Formula  Symmetry  Theory  Result
indium(III) bromide (InBr3)  No. 148  HSE06  calculated single-layer band gap 4.22 eV
bismuth telluroiodide (BiTeI)  No. 156  HSE06  calculated single-layer band gap 2.12 eV
TaOAt2  No. 12  HSE06  calculated single-layer band gap 1.44 eV
C6H4N4O3Zn  No. 14  HSE06  calculated single-layer band gap 4.17 eV
Pb6LaO7Br  No. 63  HSE06  calculated single-layer band gap 3.15 eV
Ti3SBr4Cl3  No. 143  r2SCAN+U+rVV10  calculated single-layer band gap 1.56 eV
MgPSeS2  No. 12  HSE06  calculated single-layer band gap 3.57 eV
CaHBr  P4/nmm  HSE06  calculated single-layer band gap 5.40 eV
Ag2HfCl6  No. 162  HSE06  calculated single-layer band gap 4.11 eV
ThI3Cl  No. 12  HSE06  calculated single-layer band gap 3.59 eV
MnHCl4  No. 15  HSE06  calculated single-layer band gap 1.84 eV
Nb2Te6I  No. 14  HSE06  calculated single-layer band gap 1.30 eV
ZnMn2O8  No. 147  HSE06  calculated single-layer band gap 2.93 eV
Te2SO7  No. 31  HSE06  calculated single-layer band gap 4.88 eV
Ni2Al2Se5  No. 164  HSE06  calculated single-layer band gap 1.87 eV
Mn2TiS6  C2/m  r2SCAN+rVV10  calculated single-layer band gap 0.43 eV; calculated minimum direct band gap of the monolayer 0.43 eV